Simulation summary

1. K2SnTe3 [Cmce]: r2SCAN+rVV10 splitting of the top two valence bands 0.00 eV
2. ThSc4Mg3 [P4/mmm]: DFT-r2SCAN magnetization M 0.03 μB/atom
3. AgRhF6 [P2_1/c]: DFT-r2SCAN nearest-neighbour Rh–F distance 1.88 Å, nearest-neighbour Ag–F distance 2.16 Å
4. ordered SnSe0.75S0.25 [Pm]: r2SCAN+rVV10 modulus of rigidity (G) 20.2 GPa, E 49.7 GPa, lateral contraction ratio ν 0.23, ρ_calc 5.81 g/cm³, bulk modulus under hydrostatic loading 29.3 GPa, A^U 1.6
5. FrNiGaF6 [Imma]: DFT-HSE06 magnitude of the largest Ni magnetic moment within atomic spheres 1.76 Bohr magnetons
6. ordered Mg0.5Zn0.5S [P3m1]: DFT-r2SCAN electron DOS effective mass 0.23 m₀, electron effective density of states (Nc) at 300 K 2.8e+18 cm⁻³, ΔE to next CB 1.77 eV, hole effective mass 1.4 m₀, DOS effective mass m*_DOS (holes) 2.4 m₀, effective valence band density of states (300 K) 9.4e+19 cm⁻³
7. La2Cr2C3 [C2/m]: DFT-r2SCAN nearest-neighbour Cr–C distance 1.87 Å, nearest-neighbour La–C distance 2.61 Å
8. Pb2Pa2S7 [Imm2]: DFT-r2SCAN splitting of the top two valence bands 0.18 eV
9. MoCoAs2 [P6_3/mmc]: DFT-r2SCAN heat of formation -0.26 eV per atom
10. Zr2PtBe2 [P4/mbm]: DFT-r2SCAN ρ × λ (worst axis) 37.0 ×10⁻¹⁶ Ω m²
11. SrCu3S3 [R-3]: DFT-r2SCAN EFG V_zz (Sr) -3.45 ×10²¹ V/m², Sr-site field-gradient asymmetry parameter 0.00, magnitude of the Sr quadrupole coupling constant 25.4 MHz, highest Sr NQR frequency 4.24 MHz, EFG V_zz (Cu) 1.29 ×10²¹ V/m², Cu-site field-gradient asymmetry parameter 0.30
12. ZrAgZnSn [Pmmm]: DFT-r2SCAN DOS at E_F with SOC 0.33 per eV per atom
13. CsBi5S8 [C2/m]: r2SCAN+rVV10 pressure coefficient of the band gap dE_g/dP 39.8 meV/GPa, computed volumetric deformation potential of the energy gap -1.30 eV, computed derivative of the smallest direct gap with respect to ln V 1.55 eV, bulk modulus under hydrostatic loading 32.8 GPa
14. CuSi64 [R-3m]: DFT-r2SCAN Cu 3d orbital occupancy per atom 9.7, normalized first moment of the occupied Cu 3d projected density of states about E_F -4.88 eV, Si 3p orbital occupancy per atom 2.8, normalized first moment of the occupied Si 3p projected density of states about E_F -4.59 eV
15. Cs2Ni3F8 [C2/m]: r2SCAN+U absolute difference between majority- and minority-spin VBM energies 0.12 eV, width of the fully spin-polarized energy window above the CBM 0.12 eV
16. K5TcO6 [C2/m]: r2SCAN shifted to the HSE06 gap direct-transition absorption onset at α = 1 × 10⁴ cm⁻¹ 3.14 eV, computed energy difference ΔE (absorption onset minus band gap) 0.26 eV, direct-transition absorption onset at α = 10 × 10⁴ cm⁻¹ 3.46 eV, 589 nm absorption coefficient due to k-conserving transitions 0.00 per μm, ideal solar cell efficiency for a 0.5 μm thick absorber with direct absorption only 3.2 %